First-principles data

With HSE06 on r²SCAN+rVV10 geometries, we obtain for tetragonal (P42/nmc) ZrO2 with C on 3.12% of the cation sites (stress-free, one quasi-random Zr31CO64 cell) (remark: not checked against measurements) a top of the occupied states relative to that of the polar Pca2_1 phase, anion-aligned of -0.11 eV and a conduction-band-minimum shift from the polar Pca21 phase's value, anion-aligned of 0.26 eV.

With r2SCAN, we obtain for wurtzite GaN with Mg on 4.17% of the cation sites and O on 4.17% of the anion sites (stress-free, one quasi-random Ga46Mg2N46O2 cell) (remark: not checked against measurements) a lattice parameter a of 3.190 angstrom and a lattice constant c of 5.187 angstrom.

With scalar-relativistic LDA, we obtain for a neutral Mn atom interacting with a neutral Ni atom in vacuum (zero of energy at infinitely separated atoms, lowest electronic state obtained) (remark: not checked against measurements) an interaction energy at a separation of 0.25 Å of 7561.7 eV, an interaction energy at a separation of 0.3 Å of 4871.2 eV, an interaction energy at a separation of 0.35 Å of 3313.0 eV, an interaction energy at a separation of 0.4 Å of 2350.2 eV, an interaction energy at a separation of 0.45 Å of 1626.3 eV and an interaction energy at a separation of 0.5 Å of 1131.1 eV.

With r2SCAN, we obtain for self-trapped holes (a peroxide at charge +2) in amorphous Ga2O3 (charge +2, as a peroxide ion, with O bonded to Ga at 1.89 Å, Ga at 1.95 Å, and O bonded to Ga at 1.91 Å) (remark: a learned potential made the glass) a distance between the two bonded oxygen atoms of 1.476 angstrom, an ω$_{max}$ of the defect (harmonic, host fixed) of 868 cm-1 and a mean Bader charge on those oxygen atoms of -0.69 e.

Calculations on a C atom (bonded to 3 H and C; one of 2 alike) of intact adsorbed acetylacetone (enol) on clean InP(110) (surface coverage 0.68 nm⁻²) with HSE06 ΔSCF on r²SCAN+rVV10 geometries (remark: not checked against measurements) yield a carbon 1s core-electron binding energy shift (ΔCEBE) relative to the C site bonded to 3 H and one C in gaseous H(acac), 1.50 Å from its non-hydrogen neighbor of -0.45 eV.

Calculations on the C$_\text{Al}$–Zn$_\text{Al}$ center in α-Al$_2$O$_3$ (charge 0, C1 symmetry, local vibrational mode: the 2nd highest of 3) with r2SCAN yield a fractional contribution of the defect's carbon atom to the kinetic energy of the mode of 0.74, a normalized kinetic energy distribution (KED) weight in the mode for a neighboring O atom 1.30 Å away from the defect's C of 0.11, a normalized kinetic energy distribution (KED) weight in the mode for a neighboring O atom 1.32 Å away from the defect's C of 0.09, a normalized kinetic energy distribution (KED) weight in the mode for a neighboring O atom 1.27 Å away from the defect's C of 0.03 and an angle between the c axis and the displacement of the defect C atom of 89 deg.

With B2GP-PLYP-D3(BJ)//ωB97X-D3(BJ), we obtain for the gas-phase ion-pair formation e⁻ + C2F5Br → C2F5⁺ + Br⁻ + e⁻ (parent molecule: bromopentafluoroethane) (remark: not checked against measurements) a thermodynamic threshold energy at 0 K of 8.86 eV.

Calculations on MoSi$_2$ (I4/mmm, #139) (C11b structure, uniaxial tension along [110], all other stress components relaxed) with RPBE (remark: past the first instability in r2SCAN) yield a true stress at 27.5% tensile strain of 35.6 GPa.

With r²SCAN+rVV10//rev-vdW-DF2, we obtain for Al(N(CH$_3$)$_2$)2(acac)* → Al(N(CH$_3$)$_2$)(acac)* + N(CH$_3$)$_2$* on the Al/Ni-terminated NiAl(110) surface (acac: acetylacetonate) (remark: this method puts whole depositions too far uphill) a Δ$_r$E for separately adsorbed species of -0.17 eV.

Calculations on Al$_3$Sc(111), Al/Sc-terminated: cyclo[CH$_2$CH$_2$CH$_2$CH$_2$CH$_2$]* → cyclo[CH$_2$CH$_2$CH$_2$CH$_2$CH]* + H* with rev-vdW-DF2 (remark: not checked against measurements) yield a Δ$_r$E for separately adsorbed species of 0.11 eV.

Calculations on an N atom (in C6H17HfN2; bonded to 2 C and Hf) of the adsorbed product of the step O-Hf(NEtMe)3* → O-HfH(NEtMe)2* + MeN=CHMe (earlier: Hf(NEtMe)4 binds at O-H and loses NEtMe as HNEtMe) on hydroxylated monoclinic HfO$_2$ (-111) facet with 2.3 terminal OH and 2.3 μ-OH groups per nm² (surface coverage 0.76 nm⁻²) with r²SCAN on r²SCAN+rVV10 geometries (remark: the product may have lower forms) yield an atoms-in-molecules (AIM) charge on N in the ground state of -1.32 e, a q$_{Bader}$(N) with the core hole (hole charge included) of -1.21 e and an adsorbate Bader electron gain in the core-hole state (overstates charge transfer) of 0.21.

With optB88-vdW//rev-vdW-DF2, we obtain for Ir(CO)$_3$(ads) → Ir(CO)$_2$(ads) + CO(ads) on IrSi(011) with Si termination, axes b < a < c (remark: this method puts whole depositions too far uphill) a Δ$_r$E for separately adsorbed species of -0.51 eV.